1. SnGe2 (C2/m, no. 12), (100) surface, H-terminated 9.0 Å slab: rMS-RPBEl valence band maximum below the vacuum level 4.7 eV
2. ZrTiSiGe (Pm, no. 6), (010) surface, 12.9 Å thick layer: HSE calculated energy band gap 0.0 eV
3. Ca2InGaN2 (P4mm): GAM electronic DOS in a window of about ±0.4 eV centered on the Fermi energy 0.128 states/eV per atom
4. IrNiCu2 (P4mm, no. 99), (110) surface, 7.4 Å thick layer: DFT-LDA work function φ 5.0 eV
5. Pb3Sn2Se2Te3 (R3m, no. 160), (11-20) surface, 8.8 Å thick layer: rSCAN calculated lowest direct band-gap energy E_dir 0.992 eV
6. Sc2HfIn (P4/mmm, no. 123): PET-OMat-S (machine-learned potential) cell volume per atom 23 Å³/atom
7. Rb4Au2O (C2/m), neutral Au vacancy, 35-atom cell, from the pure elements: r2SCAN+D3(BJ)-ATM (remark: doubtful: it includes the strain energy of another functional's geometry) formation energy E_f 0.6 eV
8. LaPdNiSb2 (P4/nmm), (100) surface, 4.6 Å film: HSE (remark: doubtful: it includes the strain energy of another functional's geometry) surface formation energy 0.8 J m-2
9. Ba3SrIr2O8 (Amm2, no. 38): r²SCAN mean nearest-neighbour (NN) distance of strontium for a coordination number of 9 2.726 Å
10. In2Ga3Al3Sb8 (P1, no. 1): GGA-PBEsol calculated highest occupied to lowest unoccupied eigenvalue gap 0.110 eV
11. Y4Ag3Ga (R-3m), neutral Y vacancy (next to 7 Ag and 1 Ga), 32-atom cell, from the pure elements: HSE (remark: doubtful: it includes the strain energy of another functional's geometry) formation energy E_f 2.2 eV
12. Mg4IrCu3 (P4/mmm, no. 123): TPSS electronic DOS in a window of about ±0.4 eV centered on the Fermi energy 0.377 states/eV per atom
13. BaNiSe2O8 (R-3, no. 148), neutral vacant oxygen site (4-fold site), simulation box of 36 atoms: PBEsol+DMFT maximum dynamically screened moment of a d shell in the paramagnetic state 1.886 μ_B, maximum instantaneous local moment of a d shell 1.918 μ_B
14. 6H-BaFeO3 (P63/mmc, no. 194), iron-site cadmium (site 2 of 2), substituted fraction x = 1/6: HSE (remark: doubtful: the cell isn't fully relaxed) electronic DOS in a window of about ±0.4 eV centered on the Fermi energy 0.053 states/eV per atom, spin polarization near the Fermi level 99.99 %, total spin magnetic moment of the cell 18 μ_B, largest atomic spin magnetic moment 3.984 μ_B
15. AgOF (C2/m), (010) surface, 4.8 Å film: HISS (remark: doubtful: the cells may be in different spin or electronic states, so their differences needn't come from the stated change) calculated lowest direct band-gap energy E_dir 1.004 eV
16. Nb2MoSe6 (P-1, no. 2): HSE06+D3(BJ) electronic DOS in a window of about ±0.4 eV centered on the Fermi energy 0.236 states/eV per atom